Compound & Space group & Case & Theory & Cell volume per atom [Å³/atom] \\
\hline
Ni$_{3}$Pt intermetallic & #194 & - & LDA & 11.3 \\
beta1-Cu3Al & Fm-3m & -0.75% biaxial strain in the (110) plane & GGA-PBEsol & 11.9 \\
PtTaF$_{6}$ (platinum tantalum fluoride) & #12 & - & r2SCAN+rVV10 & 14.4 \\
TaV$_{2}$Rh$_{3}$Ni$_{6}$ intermetallic & #12 & biaxially strained by +1.5% in the (100) plane & r²SCAN & 12.4 \\